{"compound": "Zr2NiZn3", "system": "(10-10) film, about 9 Å thick (on the ordered crystal's own axes), with Hg for the outermost Zn", "method": "HSE06", "magnetic moment per atom [μ_B/atom]": 0.32}